First-principles data

Calculations on BaMg2V2O8 (R-3) with DFT-HSE06 yield an ε_inf of 3.41, a refractive index of 1.85, a n_max − n_min of 0.000, a R (below E_g) of 0.088 and an optical polarizability of 17.7 Å³ per formula unit.
Calculations on Bi13O20 (I23) with DFT-HSE06 yield an ε_inf of 5.64, a refractive index of 2.38, a n_max − n_min of 0.000, a R (below E_g) of 0.166 and an optical polarizability of 79.7 Å³ per formula unit.